Q: What does HSE06 hybrid DFT give for ScCoRhSn [Pmmm]?
A: The bulk modulus B_0 is 132 GPa.